{"compound": "ZnInGaO4", "space_group": "R3m", "system": "antimony atom occupying a gallium lattice site, ordered approximant, 1×10²⁶ neutral defects/m³", "method": "PBEsol (partly with r²SCAN force constants) + T-matrix and Boltzmann transport", "remark": "the same calculation in r2SCAN missed its lab check; the real, disordered material conducts heat much less well", "average phonon-defect relaxation rate 1/τ at 0.5 THz, force-constant change only [ns⁻¹]": 0.088, "average phonon-defect relaxation rate 1/τ at 1 THz, force-constant change only [ns⁻¹]": 2.3, "average phonon-defect relaxation rate 1/τ at 1.5 THz, force-constant change only [ns⁻¹]": 57, "average phonon-defect relaxation rate 1/τ at 2 THz, force-constant change only [ns⁻¹]": 110, "average phonon-defect relaxation rate 1/τ at 3 THz, force-constant change only [ns⁻¹]": 57, "average phonon-defect relaxation rate 1/τ at 4 THz, force-constant change only [ns⁻¹]": 35}
{"compound": "an N vacancy near the interface of Si3N4 on the polar faces of GaN", "system": "1.4 Å into the amorphous Si3N4 from interface 2, the N face, (000-1), of GaN against Si3N4, total charge +2, reaction: H in the N vacancy → the vacancy + H on a nearby anion", "method": "r²SCAN + harmonic transition-state theory", "remark": "one path at one site in one model; only H's modes are counted; no tunnelling; not checked against measurements", "k_H/k_D for the forward reaction at 125 °C": 2.6, "k_H/k_D for the forward reaction at 400 °C": 1.8, "KIE (k_H/k_D) of the reverse reaction at 125 °C": 5.2, "KIE (k_H/k_D) of the reverse reaction at 400 °C": 2.7}
{"compound": "0.25 ML O(hcp)/Ru(0001)-(2×2)", "system": "C atom (bonded to 3 H and C; C-C 1.52 Å) of intact adsorbed SiMe3(NEt2), surface coverage 0.99 nm⁻²", "method": "RPBE ΔSCF on r²SCAN+rVV10 geometries", "remark": "not checked against measurements; the hole is probably overscreened in this small cell", "core-level C 1s binding-energy shift (relative to C bonded to 3 H and C in gaseous SiMe3(NEt2), after adding the adsorbate-free surface's work function) [eV]": -0.09}
{"compound": "hydroxylated α-Al2O3 substrate, (0001) face, bridging OH site density 15.3 nm⁻²", "system": "reaction O-H* + WF6 → O-WF5* + HF (first ligand exchange), surface cell area 1.37 nm²", "method": "rev-vdW-DF2//r²SCAN+rVV10", "remark": "not checked against measurements", "adsorption energy of the reactant before it reacts (negative values mean binding) [eV]": -0.64, "reaction energy with both reactants and products at infinite separation [eV]": -0.44, "reaction energy from separated reactants to separated products, best site found [eV]": -0.48, "product-complex energy relative to the separated reactants (products adsorbed, not yet desorbed) [eV]": -1.12, "desorption energy of the gaseous product [eV]": 0.68}
{"compound": "gas-phase dissociative electron attachment e⁻ + AsMe2(NCO) → AsMe(NCO)⁻ + CH3", "method": "ωB97M-V//ωB97X-D3(BJ)", "remark": "not checked against measurements", "thermodynamic threshold energy at 0 K [eV]": 1.37}
{"compound": "amorphous porous organosilicate (SiCOH) with a 2:3 molar ratio of methyl groups to silicon (Si27C18O45H54 structural model)", "system": "reaction Si-O + HCl → Si-Cl + H-O of one molecule with one Si-O bond, at one 1.63 Å bond picked for a low product, with the attacked Si bonded to 3 O and 1 C, and the leaving O to 2 Si at an angle of 151° to the bond, in the product", "method": "r²SCAN+rVV10", "remark": "the glass is a bond-switching model", "Si(attacked)–O(leaving) distance [Å]": 4.38, "r(Si_attacked–Cl_molecule) [Å]": 2.07, "separation of the migrating hydrogen from the molecule-derived chlorine [Å]": 2.35, "separation between the departing oxygen and the hydrogen being transferred [Å]": 0.97}
{"compound": "amorphous indium gallium zinc oxide with an atomic ratio of In:Ga:Zn = 2:1:1", "system": "O atom (bonded to 4 In; 3.78 Å from the defect) at an O vacancy (charge +2; the missing O was bonded to 1 In and 2 Ga; nearest metals Ga at 2.3 Å, In at 2.5 Å, Ga at 2.6 Å, In at 3.1 Å and In at 3.6 Å)", "method": "LAK on r²SCAN geometries", "remark": "such values missed their lab check; a learned potential made the glass", "¹⁷O quadrupole coupling C_Q (eQV_zz/h) [MHz]": 2.50}
{"compound": "Al replacing Si at a (110) twin boundary in NiSi (MnP-type)", "system": "segregant areal density 2.94 nm^-2", "method": "r2SCAN", "smallest distance between an aluminum atom and any nickel atom [Å]": 2.39, "smallest distance between an aluminum atom and any silicon atom [Å]": 2.52, "q_Bader(Al solute) [e]": 2.02, "normal expansion relative to the clean grain boundary [Å]": 0.00}
{"compound": "SiO2 (amorphous, OH surface density 4.1/nm²)", "system": "etch step (*O)3Si(OH) + HCOOH(g) → (*O)2Si(OCHO)(OH) + *OH (HCOOH breaking the Si-O back bond), Si center with Si-O distances of 1.59, 1.62, 1.64 and 1.65 Å before reaction, 1.62 Å bond cleaved, 1.45 nm² simulation cell", "method": "transition-state theory on rev-vdW-DF2//r²SCAN+rVV10", "remark": "r2SCAN+rVV10 missed its lab check on barriers; one patch of a glass that a learned potential made; one site of one small amorphous model; the saddle may be that of another motion; the surface is metastable, as it has a lower form", "log10 of the reaction rate per free site in s⁻¹ from the gas phase at 1 Torr and 250 °C": -4.7, "log10 of the reaction rate per free site in s⁻¹ from the gas phase at 1 Torr and 600 °C": -2.3, "base-10 logarithm of the first-order rate constant in s⁻¹ for reaction of the adsorbed reactant at 25 °C": -11.1, "base-10 logarithm of the first-order rate constant in s⁻¹ for reaction of the adsorbed reactant at 250 °C": -1.1, "base-10 logarithm of the first-order rate constant in s⁻¹ for reaction of the adsorbed reactant at 600 °C": 4.3}
{"compound": "amorphous indium gallium zinc oxide with an atomic ratio of In:Ga:Zn = 3:1:1", "system": "Ga atom (bonded to 4 O; 3.96 Å from the defect) at interstitial H (charge -1; as H on metal; nearest metals Zn at 1.7 Å, In at 1.9 Å, Zn at 2.5 Å, Ga at 3.0 Å and In at 3.1 Å)", "method": "HSE06 on r²SCAN geometries", "remark": "such values missed their lab check; a learned potential made the glass; usually not the lowest form at this charge", "⁷¹Ga quadrupole coupling C_Q (eQV_zz/h) [MHz]": 15.9}
{"compound": "gaseous IrCp(C2H4)⁻", "system": "doublet, anion of: (cyclopentadienyl)(ethylene)iridium", "method": "ωB97X-D3(BJ)", "shortest center-to-ligand Ir-C distance [Å]": 2.074, "max. central atom-ligand distance d(Ir-C) [Å]": 2.270, "C2H4-Ir-Cp angle [degrees]": 169}
{"compound": "single Li atom on unsupported 1H-phase WS2 monolayer with a W vacancy and three of the S atoms bonded to it also missing, cut from the upper face", "method": "rev-vdW-DF2 on r²SCAN+rVV10 geometries", "remark": "the same calculation in r2SCAN+rVV10 missed its lab check", "depth of the deepest binding site below the free-atom energy (positive if bound) [eV]": 2.63, "E_TS (through-sheet penetration, free atom = 0) [eV]": -2.33, "relative energy of the deepest site (zero: adatom on pristine sheet) [eV]": -1.34, "transition-state energy of through-layer migration, adatom on the pristine layer as reference [eV]": -1.04}
{"compound": "rock salt GaN with Ca on 6.25% of the cation sites and compensating vacancies on 2.08% of the N sites", "system": "stress-free, one quasi-random Ga45Ca3N47 cell", "method": "r²SCAN+rVV10", "volume per cation [Å3]": 19.81}
{"compound": "aqueous-phase reaction between Cl2 and Si(OH)3(SiH3) forming SiCl(OH)3 and SiH3Cl", "system": "undissociated solutes at 1 mol L⁻¹ in pure water, no explicit solvent molecules", "method": "ωB97M-V/SMD//B3LYP-D4", "remark": "checked against only a few measurements", "free energy of reaction ΔG_r (T = 25 °C) [kJ mol⁻¹]": -391.3, "electronic reaction energy [kJ mol⁻¹]": -392.3}
{"compound": "bare W(110)", "system": "N atom (in NH; bonded to H, and to 3 W of the surface) of reacted NH2 (split into NH (on W) and H (on W)), coverage 0.88 per nm²", "method": "RPBE ΔSCF on r²SCAN+rVV10 geometries", "remark": "not checked against measurements; other products may be lower", "ΔE_B(N 1s) relative to N bound to 3 H in NH3(g), with the adsorbate-free work function φ added to the Fermi-referenced E_B [eV]": -3.32}
{"compound": "Ruddlesden-Popper Sr2ZrO4", "system": "(001) film at +2% biaxial strain, space group P42/ncm", "method": "r²SCAN+rVV10", "remark": "not checked against measurements", "proportion of the valence band edge derived from oxygen states": 0.94, "proportion of the valence band edge derived from strontium states": 0.05, "fractional contribution of zirconium to the conduction band edge": 0.82, "fractional contribution of strontium to the conduction band edge": 0.15}